{"compound": "ScAgKCsCl6", "space_group": "F-43m, cubic", "method": "r2SCAN", "remark": "doubtful", "electron effective mass m* [m_e]": 3.17}
{"compound": "ordered Sn0.5Si0.5O2", "space_group": "P2, monoclinic", "system": "at a pressure of 3 GPa", "method": "r2SCAN", "electron effective mass m* [m_e]": 0.38}
{"compound": "SnAg2BaS4", "space_group": "I222, orthorhombic", "system": "+1% equibiaxial strain in (001), other strain components zero", "method": "WC", "electron effective mass m* [m_e]": 0.29}
{"compound": "Ag3LiCl4", "space_group": "C2/m, monoclinic", "method": "PBE", "electron effective mass m* [m_e]": 0.31}
{"compound": "β-InSe", "space_group": "P63/mmc", "method": "PBE+D3(BJ)", "electron effective mass m* [m_e]": 0.07, "measured": "InSe (phase not stated): electron mass = 0.143 m_e"}
{"compound": "GeBi2P2I2", "space_group": "R-3m, rhombohedral", "system": "using the GeBi2As2I2 cell parameters", "method": "rev-vdW-DF2", "remark": "doubtful: the gap is so narrow that the bands may be inverted", "electron effective mass m* [m_e]": 0.21}
{"compound": "ScY3O6", "space_group": "R3, rhombohedral", "system": "+1% equibiaxial strain in (10-10), other strain components zero", "method": "LDA", "electron effective mass m* [m_e]": 0.68}
{"compound": "magnesium monoxide (MgO)", "space_group": "P4/mmm, tetragonal", "method": "r²SCAN+rVV10", "electron effective mass m* [m_e]": 0.40}
{"compound": "TlScSe2", "space_group": "R-3m", "method": "rev-vdW-DF2", "remark": "doubtful", "electron effective mass m* [m_e]": 0.83}
{"compound": "chromium oxide bromide (CrOBr)", "system": "ultrathin sheet, biaxially strained in plane by +1.5%", "method": "PBEsol", "electron effective mass m* [m_e]": 0.86}
{"compound": "SnTiBa2O6", "space_group": "P4/mmm, tetragonal", "system": "at a pressure of 6 GPa", "method": "PBE", "remark": "doubtful", "electron effective mass m* [m_e]": 0.68}
{"compound": "rocksalt sodium bromide", "space_group": "Fm-3m, cubic", "system": "(001) biaxial strain, ε = -1.2%", "method": "AM05", "electron effective mass m* [m_e]": 0.32}
{"compound": "PtZrS4", "space_group": "P2/m, monoclinic", "method": "vdW-DF2", "electron effective mass m* [m_e]": 0.45}
{"compound": "AlBi2ScO6", "space_group": "R3, rhombohedral", "method": "PBEsol", "electron effective mass m* [m_e]": 0.55}
{"compound": "Al2YLaO6", "space_group": "P3m1, trigonal", "method": "PBEsol", "electron effective mass m* [m_e]": 0.41}
{"compound": "AlInSc4N6", "space_group": "Cm, monoclinic", "system": "under +5.4% shear between [100] and [010]", "method": "PBEsol", "remark": "doubtful", "electron effective mass m* [m_e]": 0.42}
{"compound": "PdLiNaH4", "space_group": "I-4m2, tetragonal", "method": "PBE", "electron effective mass m* [m_e]": 0.41}
{"compound": "Sr3MgPtO6", "space_group": "R-3c", "system": "-1.6% uniaxial strain along [1-100]", "method": "LDA", "remark": "doubtful", "electron effective mass m* [m_e]": 3.18}
{"compound": "LaYO3", "space_group": "C2/m", "system": "-3% biaxial strain in the (001) plane", "method": "PBEsol", "electron effective mass m* [m_e]": 1.28}
{"compound": "ordered AlAs0.75Sb0.25", "space_group": "Cm, monoclinic", "method": "PBEsol", "electron effective mass m* [m_e]": 0.12}
{"compound": "GaBP2", "space_group": "R3m, rhombohedral", "method": "PBE", "electron effective mass m* [m_e]": 0.38}
{"compound": "zirconium(IV) iodide (ZrI4)", "space_group": "P-43m, cubic", "system": "+2% equibiaxial strain in (001), other strain components zero", "method": "rev-vdW-DF2", "remark": "doubtful", "electron effective mass m* [m_e]": 1.86}
{"compound": "silicon(IV) oxide (SiO2)", "space_group": "P6222, hexagonal", "method": "GLLB-SC", "electron effective mass m* [m_e]": 0.56, "measured": "SiO2 (amorphous): electron mass = 0.5 m_e (film, tunnelling effective mass, thermally grown thin oxide, Fowler-Nordheim tunnelling)"}
{"compound": "PbTiCa2O6", "space_group": "P4/mmm, tetragonal", "method": "LDA", "electron effective mass m* [m_e]": 0.21}